compound & space group & functional & root mean square Fermi velocity [10⁵ m/s] & plasma energy along the a direction [eV] & Drude plasma frequency for E ∥ b [eV] & plasma frequency ω$_{p}$ along c [eV] \\
\hline
ordered Zr$_{0.25}$Ti$_{0.75}$N & Pm$\bar{3}$m, no. 221 & r²SCAN & 7.19 & 7.47 & 7.47 & 7.47 \\
Hf$_{5}$Ge$_{3}$ & I4/mcm, no. 140 & r²SCAN & 2.93 & 1.75 & 1.75 & 3.28 \\
MoRu$_{2}$ & Cmcm, no. 63 & r²SCAN & 4.28 & 4.67 & 5.40 & 6.66 \\
Ta$_{2}$CN & P4/mmm, no. 123 & r²SCAN & 10.08 & 9.47 & 9.47 & 9.22 \\
perovskite SrVO$_{3}$ & - & r²SCAN & 4.14 & 3.27 & 3.27 & 3.27 \\
Sr$_{5}$Rh$_{2}$ & C2/c, no. 15 & r²SCAN & 3.27 & 1.85 & 2.26 & 1.98 \\
Sr$_{4}$MgIn$_{3}$ & Im$\bar{3}$m, no. 229 & r²SCAN & 7.23 & 3.39 & 3.39 & 3.39 \\
Co2Si3 & Pcca & r²SCAN & 3.35 & 2.82 & 4.11 & 2.71 \\